{"formula": "P5Sr8", "sg": "C2/m", "xc": "r²SCAN+rVV10", "mean Bader basin volume V_Bader of Sr [Å3]": 27.2, "mean Bader basin volume V_Bader of P [Å3]": 53.9}
{"formula": "Ca5P4", "sg": "Cmce", "xc": "r²SCAN", "mean Bader basin volume V_Bader of Ca [Å3]": 14.3, "mean Bader basin volume V_Bader of P [Å3]": 34.8}